Simulation summary

With r²SCAN, we obtain for gadolinium-doped wurtzite GaN (25% of cation sites) (0 GPa, Ga<sub>36</sub>Gd<sub>12</sub>N<sub>48</sub> quasirandom supercell, single configuration, one polar domain) (remark: not checked against measurements) an elastic constant C11 of 251 GPa, an elastic constant C12 of 123 GPa, an elastic constant C13 of 111 GPa, an elastic constant C33 of 253 GPa and an elastic constant C44 of 67 GPa.